Computed values

[RPBE ΔSCF on r²SCAN+rVV10 geometries] bare Ta(110), surface Ta atom (bonded to H and 10 Ta, and to C of the adsorbate; 0.1 Å above the adsorbate-free surface's top heavy atom; one of 2 alike) beside reacted ZnEt2 (split into C2H5Zn (on Ta) and C2H5 (on Ta)), coverage 0.81 per nm² (remark: its lab check passed, but had no case like this; other products may be lower): binding energy of the Ta 4f7/2 photoemission line (zero at the Fermi level, calibrated using one measured line) = 22.03 eV, Ta 4f7/2 binding energy shift relative to the substrate peak = 0.46 eV